At the DFT (r2SCAN) level, antimony-121 Mössbauer spectra of Zn2FeSbO6 (space group R3) shows an isomer shift (IS) at the Sb site relative to InSb of 7.75 mm/s, an antimony nuclear quadrupole coupling e²Qq of -0.33 mm/s, a Vzz at the Sb nucleus of 0.75 ×10²¹ V/m² and an EFG asymmetry parameter η at the Sb site of 0.02.
According to r2SCAN+rVV10, antimony-121 Mössbauer spectra of anti-Ruddlesden-Popper Ca4Sb2O (space group I4/mmm) has an isomer shift (IS) at the Sb site relative to InSb of 1.82 mm/s, an antimony nuclear quadrupole coupling e²Qq of 1.26 mm/s, a Vzz at the Sb nucleus of -2.88 ×10²¹ V/m² and an EFG asymmetry parameter η at the Sb site of 0.00.
According to DFT (r2SCAN), the 121Sb Mössbauer spectrum of Mg2Pt9Sb (space group P4/mmm) has an isomer shift (IS) at the Sb site relative to InSb of -0.10 mm/s, an antimony nuclear quadrupole coupling e²Qq of -2.68 mm/s, a Vzz at the Sb nucleus of 6.11 ×10²¹ V/m² and an EFG asymmetry parameter η at the Sb site of 0.00.
At the DFT (r2SCAN) level, the 121Sb Mössbauer spectrum of Sr5Ga2Sb (space group I4/mcm) shows an isomer shift (IS) at the Sb site relative to InSb of 1.22 mm/s, an antimony nuclear quadrupole coupling e²Qq of -1.33 mm/s, a Vzz at the Sb nucleus of 3.03 ×10²¹ V/m² and an EFG asymmetry parameter η at the Sb site of 0.00.